First-principles data

At the PBEsol on r2SCAN geometries level, hafnium diffusion via vacancies in hexagonal NbN (P-6m2, no. 187) (at a Nb lattice site with a paired Nb vacancy, rich limits bounded by the pure elements or by spontaneously forming vacancies, no competing compounds included) (remark: the same calculation in r2SCAN missed its lab check; diffusion in real samples may be far faster) shows an activation energy of diffusion with equilibrium vacancies (Nb-rich) of 6.52 eV and an activation energy of diffusion with equilibrium vacancies (N-rich) of 3.86 eV.
At the optB86b-vdW on r2SCAN geometries level, iron diffusion via vacancies in cubic ZrC (Fm-3m, no. 225) (at a Zr lattice site with a paired Zr vacancy, rich limits bounded by the pure elements or by spontaneously forming vacancies, no competing compounds included) (remark: the same calculation in r2SCAN missed its lab check; a lower path may be missing; diffusion in real samples may be far faster) shows an activation energy of diffusion with equilibrium vacancies (Zr-rich) of 9.99 eV and an activation energy of diffusion with equilibrium vacancies (C-rich) of 8.80 eV.
At the optB86b-vdW on r2SCAN geometries level, indium diffusion via vacancies in hexagonal WC (P-6m2, no. 187) (at a C lattice site with a paired C vacancy, rich limits bounded by the pure elements or by spontaneously forming vacancies, no competing compounds included) (remark: the same calculation in r2SCAN missed its lab check; an upper bound; diffusion in real samples may be far faster) shows an activation energy of diffusion with equilibrium vacancies (W-rich) of 4.78 eV and an activation energy of diffusion with equilibrium vacancies (C-rich) of 5.28 eV.
According to PBEsol on r2SCAN geometries, migration of the titanium vacancy in cubic TiC (Fm-3m, no. 225) (self-diffusion, X-rich limits taken at the pure elements or where vacancies form spontaneously, without other compounds of the system) (remark: the same calculation in r2SCAN missed its lab check; a lower path may be missing; diffusion in real samples may be far faster) has an activation energy of diffusion with equilibrium vacancies (Ti-rich) of 9.51 eV and an activation energy of diffusion with equilibrium vacancies (C-rich) of 8.84 eV.
According to PBEsol on r2SCAN geometries, iridium diffusion via vacancies in cubic Ag (Fm-3m, no. 225) (substituting for Ag, as a complex with a vacant Ag site) (remark: the same calculation in r2SCAN missed its lab check on differences between solutes) has an activation energy of diffusion with equilibrium vacancies of 2.50 eV and an activation energy of diffusion at a fixed vacancy concentration of 1.51 eV.
According to PBEsol on r2SCAN geometries, hafnium diffusion via vacancies in cubic Nb (Im-3m, no. 229) (substituting for Nb, as a complex with a vacant Nb site) (remark: the same calculation in r2SCAN missed its lab check on differences between solutes) has an activation energy of diffusion with equilibrium vacancies of 3.15 eV and an activation energy of diffusion at a fixed vacancy concentration of 0.29 eV.
At the r2SCAN level, hafnium diffusion via vacancies in hexagonal Ti (P6<sub>3</sub>/mmc, no. 194) (substituting for Ti, as a complex with a vacant Ti site) (remark: this method missed its lab check on differences between solutes; a structure wasn't relaxed in its final electronic state) shows an activation energy of diffusion with equilibrium vacancies of 2.74 eV and an activation energy of diffusion at a fixed vacancy concentration of 0.40 eV.
At the optB86b-vdW on r2SCAN geometries level, beryllium diffusion via vacancies in cubic TiN (Fm-3m, no. 225) (at a N lattice site with a paired N vacancy, rich limits bounded by the pure elements or by spontaneously forming vacancies, no competing compounds included) (remark: the same calculation in r2SCAN missed its lab check; diffusion in real samples may be far faster) shows an activation energy of diffusion with equilibrium vacancies (Ti-rich) of 2.20 eV and an activation energy of diffusion with equilibrium vacancies (N-rich) of 4.72 eV.
According to PBEsol on r2SCAN geometries, Sb migration by the vacancy mechanism in RuTi (Pm-3m) (on Ru's site, paired with a vacancy of Ru, rich limits set by the pure elements or spontaneous vacancies, ignoring other compounds) (remark: the same calculation in r2SCAN missed its lab check; a structure wasn't relaxed in its final electronic state; an upper bound; diffusion in real samples may be far faster) has an activation energy of diffusion with equilibrium vacancies (Ru-rich) of 6.66 eV and an activation energy of diffusion with equilibrium vacancies (Ti-rich) of 5.15 eV.
According to r2SCAN, hafnium diffusion via vacancies in hexagonal AlV<sub>2</sub>C (P6<sub>3</sub>/mmc, no. 194) (substituting for Al, as a complex with a vacant Al site) (remark: this method missed its lab check; diffusion in real samples may be far faster) has an activation energy of diffusion with equilibrium vacancies (against bulk Al) of 3.97 eV.
At the r2SCAN level, osmium diffusion via vacancies in hexagonal MoP (P-6m2, no. 187) (at a P lattice site with a paired P vacancy, rich limits bounded by the pure elements or by spontaneously forming vacancies, no competing compounds included) (remark: this method missed its lab check; an upper bound; diffusion in real samples may be far faster) shows an activation energy of diffusion with equilibrium vacancies (Mo-rich) of 3.07 eV and an activation energy of diffusion with equilibrium vacancies (P-rich) of 4.49 eV.
According to optB86b-vdW on r2SCAN geometries, Ag migration by the vacancy mechanism in RuSi (Pm-3m) (on Ru's site, paired with a vacancy of Ru, rich limits set by the pure elements or spontaneous vacancies, ignoring other compounds) (remark: the same calculation in r2SCAN missed its lab check; may not be converged with the cell's size; an upper bound; diffusion in real samples may be far faster) has an activation energy of diffusion with equilibrium vacancies (Ru-rich) of 4.53 eV and an activation energy of diffusion with equilibrium vacancies (Si-rich) of 3.93 eV.
At the optB86b-vdW on r2SCAN geometries level, antimony diffusion via vacancies in orthorhombic TiSi<sub>2</sub> (Fddd, no. 70) (Si-substitutional, in a pair with V_Si, axes chosen so that c > b > a, rich limits at Δμ<sub>i</sub> = 0 or zero vacancy formation energy, whichever is reached first, without other compounds) (remark: the same calculation in r2SCAN missed its lab check; diffusion in real samples may be far faster) shows an activation energy of diffusion with equilibrium vacancies (Ti-rich) of 2.11 eV and an activation energy of diffusion with equilibrium vacancies (Si-rich) of 2.94 eV.
At the optB86b-vdW on r2SCAN geometries level, lanthanum diffusion via vacancies in orthorhombic MoN (Pnma, no. 62) (on the Mo site, paired with a V_Mo, axes b < c < a, rich limits from the pure elements or spontaneous vacancy formation, competing phases ignored) (remark: the same calculation in r2SCAN missed its lab check; the perfect host can distort, which makes this less sure; a structure wasn't relaxed in its final electronic state; diffusion in real samples may be far faster) shows an activation energy of diffusion with equilibrium vacancies (Mo-rich) of 3.10 eV and an activation energy of diffusion with equilibrium vacancies (N-rich) of 2.02 eV.
According to RPBE on r2SCAN geometries, iridium diffusion via vacancies in orthorhombic RhSi (Pnma, no. 62) (solute Ir substituted for Si plus an Si vacancy as the starting pair, whose minimum-energy configuration has Ir on the Rh site, b < a < c, rich conditions bounded by the pure elements or by vacancies forming spontaneously, ignoring competing phases) (remark: the same calculation in r2SCAN missed its lab check; may not be converged with the cell's size; diffusion in real samples may be far faster) has an activation energy of diffusion with equilibrium vacancies (Rh-rich) of 1.39 eV and an activation energy of diffusion with equilibrium vacancies (Si-rich) of 2.97 eV.
According to r2SCAN, nickel diffusion via vacancies in hexagonal AlTa<sub>2</sub>C (P6<sub>3</sub>/mmc, no. 194) (substituting for Al, as a complex with a vacant Al site) (remark: this method missed its lab check; a lower path may be missing; diffusion in real samples may be far faster) has an activation energy of diffusion with equilibrium vacancies (against bulk Al) of 3.76 eV.